- polar orthorhombic (Pca21) Hf0.5Zr0.5O2 with Ba on 3.12% of the cation sites and compensating vacancies on 1.56% of the O sites, (111) film at +2% biaxial strain, one quasi-random Zr16Hf15BaO63 cell: r2SCAN+rVV10 cell volume per cation 34.60 Å3, ⟨δ_polar⟩ of the anions from fluorite sites 0.268 Å, σ_in-plane, mean (+ tensile, − compressive) 6.1 GPa
- wurtzite Ga0.75Sc0.25N with In on 16.7% of the cation sites, stress-free, one quasi-random Ga28Sc12In8N48 cell, lowest unconstrained path found for polarization reversal in 48 formula units: r2SCAN+rVV10 volume per cation site (TS) 25.77 Å3, c/a (TS) 1.593, calculated E_gap (at the transition state) 2.00 eV
- wurtzite Al0.83Sc0.17N containing 4.17 at.% yttrium relative to total cations, stress-free, Al38Sc8Y2N48 SQS supercell, one configuration: r2SCAN+rVV10 cell volume per cation 22.43 Å3, c/a ratio 1.569, u_avg (wurtzite internal parameter) 0.3877
- tetragonal (P42/nmc) Hf0.75Zr0.25O2 with uncompensated vacancies on 6.25% of the O sites, stress-free, one quasi-random Hf24Zr8O60 cell: r2SCAN+rVV10 cell volume per cation 32.96 Å3